We ran ωB97X-D3(BJ) on the transition state of the gas-phase ligand exchange Sc(Me-amd)3 + BH3 → ScH(Me-amd)2 + BH2N(C(CH3)(NCH3))(CH3) (singlet path, step 2 of 2; Me-amd: N,N'-dimethylacetamidinate) and found that its scissile Sc–N bond distance is 2.34 Å, its MBO of the Sc–N bond that breaks in the reaction is 0.28, its scissile B–H bond distance is 2.93 Å, its MBO of the B–H bond that breaks in the reaction is 0.05, its r(Sc–H) for the bond made in the reaction is 1.88 Å and its MBO of the Sc–H bond that forms in the reaction is 0.93.